Computed values

HSE06 on r2SCAN geometries predicts that an O atom (bonded to 1 In and 2 Ga at 1.85 to 2.30 Å) in amorphous InGaZnO4 of low density (5.24 g/cm³) (defect-free, quenched sample 8) (remark: such values missed their lab check; a learned potential made the glass) has a quadrupole coupling C_Q of ¹⁷O of 5.55 MHz.